First-principles data

[HSE03] ScYSi2O7 (space group C2, no. 5), +2.4% biaxial strain in the (001) plane: computed VBM–CBM gap = 6.13 eV
[PBE+D3(BJ)] ordered HfS1.5Se0.5 (space group P3m1, no. 156): bulk modulus B0 = 38 GPa